DFT results

B3PW91 predicts that Br_Sb in gallium antimonide (1/16 substitution) has a calculated widest gap near the Fermi level of 0.273 eV and a calculated gap between filled and empty levels of 0.000 eV. Measurements on undoped GaSb (sphalerite, F-43m) find a band gap of 0.72 eV. DFT (PBEsol) predicts that Pd_Au in Zr₄AuSnC₂ (P6̄m2, #187) (1/4 substitution) has a substitution energy of 0.05 eV. PBE0-1/3 gives Fe_Ge (site 2 of 2) in ordered Sn₀.₂₅Ge₀.₇₅O₂ (C2/m, #12) (1/9 substitution) (remark: doubtful: the run may have ended in a false, metastable or unconverged electronic or spin state) a calculated widest gap near the Fermi level of 3.338 eV, a calculated gap between filled and empty levels of 3.338 eV, a net spin moment of the cell of 2 μB and a largest spin moment on one atom of 1.968 μB. DFT (PBEsol) gives RbAgS₃ (C2/c, #15) a formation energy of -0.43 eV per atom.